Q: What does PBEsol give for beta-Mo2N (+3.6% shear strain between [110] and [001])?
A: The density of states N(E) averaged over approximately E_F ± 0.2 eV is 0.670 states/eV per atom, the strain energy E_s is 2.965 meV per atom and the shearing stress (τ) is 2.433 GPa.

Task: estimate the LAK result for rhombohedral Co2AgSi4 (R-3m).
Answer: density of states N(E) averaged over approximately E_F ± 0.2 eV 0.369 states/eV per atom

Q: What does MS1 give for Al4NbGa3 (I4/mmm) (on the lattice of Zr4NbGa3)?
A: The density of states N(E) averaged over approximately E_F ± 0.2 eV is 0.426 states/eV per atom.

Task: estimate the WC result for B19 MoRh (Pmma) (+1.2% uniaxial strain along [100]).
Answer: density of states N(E) averaged over approximately E_F ± 0.2 eV 0.790 states/eV per atom and average Fermi velocity 5.119 10⁵ m/s

Q: What does SCAN+rVV10 give for trigonal NbSi2O6 (P-31m) (+0.75% uniaxial strain along [0001])?
A: The density of states N(E) averaged over approximately E_F ± 0.2 eV is 0.632 states/eV per atom, the strain energy E_s is 0.519 meV per atom and the uniaxial normal stress (compression negative) is 2.446 GPa.

Task: estimate the HSEsol result for NaCl-type InAs (on the lattice of InP).
Answer: density of states N(E) averaged over approximately E_F ± 0.2 eV 0.411 states/eV per atom, average Fermi velocity 9.774 10⁵ m/s, Hill shear modulus 43.71 GPa, VRH Young's modulus 117.5 GPa, elastic tensor component C11 252.7 GPa and elastic tensor component C12 61.34 GPa
When unstrained InAs (F-43m) is measured, the shear modulus is 30.5 GPa (isotropic average) and the Young's modulus is 74 GPa.

Task: estimate the PBEsol result for tetragonal Fe2MnB2 (P4/mbm).
Answer: density of states N(E) averaged over approximately E_F ± 0.2 eV 0.834 states/eV per atom, DOS spin polarization near E_F -6.05 %, maximum local spin moment 1.705 μ_B, magnetocrystalline anisotropy energy (positive for an easy axis) -0.026 meV per atom, K_u -0.498 MJ/m³ and orbital magnetic moment of the most magnetic element 0.031 μ_B

Q: What does WC give for tetragonal Zr4PtCu (I422) (-2% biaxial strain in the (100) plane)?
A: The density of states N(E) averaged over approximately E_F ± 0.2 eV is 1.136 states/eV per atom.